monoclinic Ir2I5Br [Cm, #8] by rVV10 => volume 33 Å3/atom
tetragonal Pb2AlTi5(101) [I4/mcm, #140], 4.6 Å thick layer by GGA-PBEsol => DOS within ~0.2 eV of EF 1.493 states/eV per atom
monoclinic MnAg3F7 [Cm, #8] by PET-OMat-S (machine-learned potential) => volume 15 Å3/atom
triclinic diantimony trisulfide [P-1, #2], two-dimensional crystal, 1L by rVV10 => cleavage energy 0.4 J/m^2
orthorhombic AlRhHf(010) [Pnma, #62], 8.5 Å thick layer by r²SCAN+SOC => E_vac − EF 4.5 eV
cubic InPdPtZr [F-43m, #216] by r²SCAN => volume 18 Å3/atom
orthorhombic Al6Ni2CoRu3 [Amm2, #38], neutral missing Ru atom (V_Ru) (next to 8 Al, 1 Ni and 5 Ru), simulation box of 24 atoms by r²SCAN => mean outward displacement of first-shell atoms from the defect site -0.007 Å, maximum atomic displacement in the host lattice 0.046 Å
monoclinic Zr2HfN2O3 [Cm, #8], neutral missing N atom (V_N) (site 3 of 4), relative to the pure elements, supercell of 32 atoms by GGA-PBEsol => formation energy 4.3 eV
rhombohedral MgSrSe2(10-10) [R-3m, #166], 9.5 Å thick layer by LDA (remark: doubtful: the cells may differ in a second way, such as a distortion that only some of them made, so their differences needn't come from the stated change) => ionization energy 4.6 eV
YAgIn5 [P4/mmm], Cd substituting for Ag, 1 in 4 by HSE => energy of substitution 0.5 eV
cubic perovskite strontium metasilicate, substitutional Mo on the Si site (Mo_Si), 1 in every 8 substituted by HSE (remark: doubtful: differences from other cells or methods may come from unequal k-meshes, smearings or other settings) => maximum local spin moment 1.599 μ_B
LiMnPO4 [Cmcm], neutral P vacancy, 28-atom cell, from the pure elements by mBEEF (remark: not the ground state; doubtful: it includes the strain energy of another functional's geometry) => formation energy 8.9 eV
orthorhombic Sn2ZnCdSb4 [Ama2, #40] by MACE-MPA-0 (machine-learned potential) => θD from elastic constants 141.5 K
L12 Pt3Sn [Pm-3m], Sc substituting for Sn, 1 in 8 by r²SCAN => unit cell dimension a 4.024 Å, average distance from the dopant site to its 12 nearest neighbors 2.821 Å, ΔV_atom/V_atom -0.410 %
orthorhombic Al2Th2C3(010) [Pnnm, #58], 11.5 Å thick layer by GGA-PBEsol => DOS within ~0.2 eV of EF 0.226 states/eV per atom
tetragonal Pt14FeTa [P4/mmm, #123], neutral interstitial C atom (C_i), relative to the pure elements, supercell of 32 atoms by r²SCAN (remark: doubtful) => formation energy 1.7 eV
Nb4Mo, (110) film, about 10 Å thick ({310} on the underlying cubic axes), with Ni for the outermost Nb by HSE => DOS within ~0.2 eV of EF 0.668 states/eV per atom
HfGeO4 [I41/a], Re substituting for Hf, 1 in 10 by r²SCAN => net spin magnetisation per cell 1 μ_B, maximum local spin moment 0.628 μ_B
hcp elemental ruthenium [P63/mmc, #194] by HSE => DOS within ~0.4 eV of EF 0.602 states/eV per atom
TiNbSi4 [C2/m], (001) surface, 14.3 Å film by GGA-PBEsol => surface energy 1.7 J/m^2
tetragonal MnYbSb2 [P4/nmm, #129], substitutional Pb on the Sb site (Pb_Sb) (8-fold site), 1 in every 16 substituted by GGA-PBEsol (remark: doubtful; 4f moments left out) => net spin magnetisation per cell 0.148 μ_B, maximum local spin moment 3.187 μ_B
V7Cr [I4/mmm], Ni substituting for Cr, 1 in 4 by r²SCAN => unit cell dimension a 4.184 Å, length of lattice vector c 11.83 Å, average distance from the dopant site to its 8 nearest neighbors 2.582 Å, ΔV_atom/V_atom -0.365 %
rhombohedral CrKSeTe [R3m, #160] by GGA-PBEsol => E_form -0.6 eV per atom
tetragonal Nb2Ti3C2N3 [I4/mmm, #139] by GGA-PBEsol => lowest Γ-point phonon frequency excluding acoustic modes (imaginary reported as negative) 119.3 1/cm
fluorite-type radium difluoride(110), 9.0 Å thick layer by HSE => surface energy 0.4 J/m^2
RhCo, (110) film, about 9 Å thick ({100} on the underlying cubic axes), with Ni for the outermost Co by HSE => electron spin polarization in an energy window around EF -43.41 %, maximum local spin moment 2.333 μ_B
MoCo3Si5 [I-4m2], neutral Mo-on-Si antisite (site 3 of 3), 36-atom cell by r²SCAN => DOS within ~0.4 eV of EF 0.277 states/eV per atom
orthorhombic Sn2CN2O [Pccn, #56] by DD-r²SCANH => theoretical largest eigenvalue gap in the neighborhood of the Fermi level 2.502 eV, theoretical E_LUMO − E_HOMO 2.502 eV
monoclinic CoMo2W2(010) [Cm, #8], 7.8 Å thick layer by GGA-PBEsol => net magnetization 0.2 μB/atom
orthorhombic WZr3N6 [Cmc21, #36], neutral missing Zr atom (V_Zr) (site 1 of 2), simulation box of 40 atoms by r²SCAN => maximum local spin moment 0.604 μ_B
trigonal TiCuNaF6 [P312, #149] by HSE => volumetric mass density 3.622 g/cc, average distance from each atom to its closest neighbor 1.967 Å, unit cell dimension a 5.314 Å, length of lattice vector c 4.656 Å, Na–neighbour distance averaged over the 6 closest atoms 2.292 Å, Cu–neighbour distance averaged over the 6 closest atoms 2.253 Å
tetragonal AgPd6Sb [P4/mmm, #123], substitutional Cd on the Ag site (Cd_Ag), 1 in every 4 substituted by r²SCAN => energy of substitution -1.0 eV